Calculated properties

triclinic SrBiVO$_5$ (P-1, #2) by r²SCAN+U → modulus of rigidity (G) 27 GPa, Young's modulus (Y) 66 GPa
ε1-copper germanide (Pmmn, #59) by r²SCAN, quasi-harmonic to first order → mean linear thermal expansion coefficient at 300 K from r2SCAN 18.9 ppm/K, r2SCAN Grüneisen parameter γ at 300 K 2.46, r2SCAN thermal pressure coefficient at 300 K 7.91 MPa/K
hexagonal Nb$_2$Co$_{12}$P$_7$ (P-6, #174) by DFT (r2SCAN) → volume 11.2 Å³/atom
trigonal Fe$_2$Co$_3$Ga (P-3m1, #164) by DFT (r2SCAN) → modulus of rigidity (G) 112 GPa, Young's modulus (Y) 286 GPa
orthorhombic Hf$_3$PN (Cmcm, #63) by DFT (r2SCAN) → compression modulus 194 GPa
tetragonal SrMg$_7$Ni$_{16}$O$_{32}$ (I-42m, #121) by r²SCAN+U → volumetric mass density 4.95 g/cm³, E$_{compound}$ − E$_{competing}$ phases 66 meV atom⁻¹
trigonal Hf$_3$N$_2$ (P-3m1, #164) by DFT (r2SCAN) → total magnetic moment per atom 0.00 Bohr magnetons per atom
Ag2HgSiTe4 (I-42m), (001) surface by HSE06, as a correction to r²SCAN+rVV10 (remark: about 0.4 eV more on a face of like energy) → HSE06 depth of the valence band maximum below the vacuum level 4.97 eV, electron affinity χ of the lowest-energy surface calculated with HSE06 4.29 eV